DFT results

With r2SCAN meta-GGA, we obtain for α′H-Ca2O4Si (Pnma) a conduction-band density-of-states effective mass of 0.46 mₑ, an effective density of states in the conduction band at 300 K of 7.8e+18 cm^-3, a CB1–CB2 separation of 0.67 eV, a hole mass of 3.2 mₑ, a hole density-of-states effective mass of 4.4 mₑ and an effective density of states in the valence band at 300 K of 2.3e+20 cm^-3. Calculations on MgTe (R-3m) with r2SCAN+rVV10 yield a conduction-band density-of-states effective mass of 0.92 mₑ, an effective density of states in the conduction band at 300 K of 2.2e+19 cm^-3, a CB1–CB2 separation of 1.01 eV, a hole mass of 0.62 mₑ, a hole density-of-states effective mass of 1.1 mₑ and an effective density of states in the valence band at 300 K of 2.7e+19 cm^-3. With r2SCAN+rVV10, we obtain for Br6CsCuY (P1) a conduction-band density-of-states effective mass of 5.7 mₑ, an effective density of states in the conduction band at 300 K of 3.4e+20 cm^-3, an E(next same-spin CB) − E(lowest CB) of 3.35 eV, a ΔE from CBM to opposite-spin CBM of 3.42 eV, a hole mass of 4.1 mₑ and a hole density-of-states effective mass of 2.7 mₑ. With r2SCAN meta-GGA, we obtain for Cs4KO6Re (C2/m) a conduction-band density-of-states effective mass of 1.1 mₑ, an effective density of states in the conduction band at 300 K of 3e+19 cm^-3, a CB1–CB2 separation of 0.33 eV, a hole mass of 6.4 mₑ, a hole density-of-states effective mass of 7.8 mₑ and an effective density of states in the valence band at 300 K of 5.4e+20 cm^-3. Calculations on F6LiRb2Ru (Fm-3m) with r2SCAN meta-GGA yield a conduction-band density-of-states effective mass of 35 mₑ, an effective density of states in the conduction band at 300 K of 5.2e+21 cm^-3, an E(next same-spin CB) − E(lowest CB) of 1.42 eV, a hole mass of 12 mₑ, a hole density-of-states effective mass of 11 mₑ and an effective density of states in the valence band at 300 K of 8.6e+20 cm^-3. Calculations on CsCuF5Ni (Imma) with r2SCAN+U yield a conduction-band density-of-states effective mass of 1.8 mₑ, an effective density of states in the conduction band at 300 K of 6.1e+19 cm^-3, an E(next same-spin CB) − E(lowest CB) of 0.15 eV, a ΔE from CBM to opposite-spin CBM of 2.45 eV, a hole mass of 8.7 mₑ and a hole density-of-states effective mass of 5.3 mₑ. Calculations on S2Si (I2_12_12_1) with r2SCAN meta-GGA yield a conduction-band density-of-states effective mass of 1.0 mₑ, an effective density of states in the conduction band at 300 K of 2.7e+19 cm^-3, a CB1–CB2 separation of 0.20 eV, a hole mass of 2.1 mₑ, a hole density-of-states effective mass of 3.9 mₑ and an effective density of states in the valence band at 300 K of 1.9e+20 cm^-3. With r2SCAN+rVV10, we obtain for C30H36S4 (P-1) a conduction-band density-of-states effective mass of 12 mₑ, an effective density of states in the conduction band at 300 K of 1.1e+21 cm^-3, a CB1–CB2 separation of 1.09 eV, a hole mass of 1.8 mₑ, a hole density-of-states effective mass of 2.4 mₑ and an effective density of states in the valence band at 300 K of 9.6e+19 cm^-3. With r2SCAN meta-GGA, we obtain for F6HfK2 (C2/c) a conduction-band density-of-states effective mass of 5.4 mₑ, an effective density of states in the conduction band at 300 K of 3.1e+20 cm^-3, a CB1–CB2 separation of 0.27 eV, a hole mass of 13 mₑ, a hole density-of-states effective mass of 17 mₑ and an effective density of states in the valence band at 300 K of 1.7e+21 cm^-3. Calculations on C8H8CdN6S2 (P2_1/c) with r2SCAN+rVV10 yield a conduction-band density-of-states effective mass of 2.8 mₑ, an effective density of states in the conduction band at 300 K of 1.2e+20 cm^-3, a CB1–CB2 separation of 0.00 eV, a hole mass of 3.7 mₑ, a hole density-of-states effective mass of 7.3 mₑ and an effective density of states in the valence band at 300 K of 5e+20 cm^-3. With r2SCAN meta-GGA, we obtain for CuF6InTl (Imma) a conduction-band density-of-states effective mass of 2.8 mₑ, an effective density of states in the conduction band at 300 K of 1.1e+20 cm^-3, an E(next same-spin CB) − E(lowest CB) of 0.03 eV, a hole mass of 3.9 mₑ, a hole density-of-states effective mass of 5.8 mₑ and an effective density of states in the valence band at 300 K of 3.5e+20 cm^-3. With r2SCAN+U, we obtain for LaMnO6Te (C2/c) a conduction-band density-of-states effective mass of 2.0 mₑ, an effective density of states in the conduction band at 300 K of 7.3e+19 cm^-3, an E(next same-spin CB) − E(lowest CB) of 0.00 eV, a ΔE from CBM to opposite-spin CBM of 1.03 eV, a hole mass of 3.8 mₑ and a hole density-of-states effective mass of 2.6 mₑ.